DFT results

Within r²SCAN ΔSCF on r²SCAN+rVV10 geometries, a surface Hf atom (bonded to 4 O, and to O and F of the adsorbate; 0.8 Å below the adsorbate-free surface's top heavy atom) beside intact adsorbed hexafluoroacetylacetone (enol) on bare, unpassivated (001) surface of the monoclinic polymorph of HfO2 (surface concentration Γ = 0.95 nm⁻²) (remark: its lab check passed, but had no case like this; the surface is metastable, as it has a lower form; at best metastable, as a reacted form is lower; a bond of the surface opens; less sure for a transition metal in a compound) is found to have a Hf 4f7/2 chemical shift referenced to the substrate's own Hf 4f7/2 line of 0.32 eV, a ΔBE_initial(Hf 4f7/2) vs. substrate peak of 0.10 eV and a final-state component of the Hf 4f7/2 CLS (referenced to the substrate line) of 0.22 eV.